According to r²SCAN+rVV10, interstitial Ag in Cd2Ge5Se12 (space group I-4) has a binding energy of one added Ag atom of -0.73 eV, a volume that one added Ag atom takes up of 26.5 Å³ and a change of the cell's net moment with one Ag atom added of 0.86 μB.